Calculated properties

* Si4AsN3O2 [P1]: DFT-LDA average volume per atom 13 Å³/atom
* hexagonal Cr<sub>2</sub>WMoN<sub>4</sub> [P-6m2]: SevenNet-0 (machine-learned potential) average volume per atom 9 Å³/atom
* trigonal ZrTiNb<sub>2</sub>N<sub>4</sub> [P3m1]: DFT (PBEsol) average volume per atom 10 Å³/atom
* tetragonal CeY<sub>2</sub>In<sub>3</sub> [P4/mmm]: DFT (PBEsol) average volume per atom 26 Å³/atom
* Y4InSnC2 [P-6m2]: DFT (r2SCAN) average volume per atom 23 Å³/atom
* tetragonal Ca<sub>4</sub>SnP [P4/mmm]: PET-OMat-S (machine-learned potential) average volume per atom 31 Å³/atom
* orthorhombic Rh<sub>3</sub>GeBi<sub>2</sub> [Cmc2<sub>1</sub>]: DFT (PBEsol) average volume per atom 19 Å³/atom
* Nb3MoCo3 [P6mm]: SOGGA average volume per atom 14 Å³/atom